Calculated properties

1. trigonal ordered Cd0.25Hg0.25Zn0.5S [P3m1, #156], +1% (10-10) biaxial strain: GGA-PBEsol (remark: without LO-TO splitting) highest optical phonon frequency at Γ 327 cm^-1
2. Sr2ZrSnO6 [I4/m]: GGA-PBE electron effective mass 0.50 m0
3. tetragonal PbZrO3 (lead(II) zirconate) [I4/m, #87], with the lattice vectors of PbTiO3: GGA-PBE electron effective mass 0.34 m0
4. MoReS4, free-standing 2D crystal: GGA-PBEsol WF 4.52 eV